1. reduced-density amorphous InGaZnO₄ (ρ = 5.24 g cm⁻³), O atom (bonded to 1 In, 1 Ga and 1 Zn; 2.79 Å from the defect) at an O vacancy holding one H (charge +1; as H on metal; the missing O was bonded to 2 Ga and 2 Zn; nearest metals Ga at 1.8 Å, Ga at 1.9 Å, Zn at 2.6 Å, Zn at 3.3 Å and Zn at 3.6 Å): HSE06 on r2SCAN geometries (remark: such values missed their lab check; a learned potential made the glass) quadrupole coupling C_Q of ¹⁷O -5.62 MHz
2. α-cristobalite SiO₂(101) surface with 4.9 single silanol groups per nm², surface O atom (bonded to 2 Si, and to Ru of the adsorbate; 2.1 Å below the adsorbate-free surface's top heavy atom) beside the adsorbed product of the step O-Ru(C5H5)* + H2 → O-RuH* + CpH (earlier: RuCp2 binds at O-H and loses Cp as CpH), surface coverage 0.61 nm⁻²: PBEsol ΔSCF on r2SCAN+rVV10 geometries (remark: its lab check passed, but had no case like this; the product may have lower forms) core-level O 1s binding energy (from the vacuum level of the adsorbate-free surface, calibrated to one measured line) 537.85 eV, core-level O 1s binding-energy shift (relative to the substrate's own line) -0.09 eV